First-principles data

[mBJ] S4 Si1 Tl4 in Cc: computed excess of the least direct gap over the band gap in mBJ = 0.17 eV
[mBJ] thallous fluoride-I in P4/nmm: computed excess of the least direct gap over the band gap in mBJ = 0.10 eV